First-principles data

| crystal | system | theory | remark | result |
|---|---|---|---|---|
| Bi at the Σ9 (221)[1-10] symmetric tilt grain boundary in fcc Cu | one solute atom per 0.77 nm² | r2SCAN meta-GGA | not checked against measurements | surface binding energy of the solute relative to a substitutional site in bulk Cu, negative for binding, at the most stable site on either fracture surface -3.13 eV |
| Zn at the coincidence interface of Cu(111) with N-terminated TiN(111) | one solute atom per 0.66 nm², matched at 4:3 surface cells, rotated by 30°, TiN strained by -2.4% and -2.4% | r2SCAN meta-GGA | not checked against measurements; an idealized interface, with no sites tried inside the TiN | solute free-surface segregation energy, Cu fracture surface vs bulk Cu substitutional site (negative if favourable) -0.24 eV |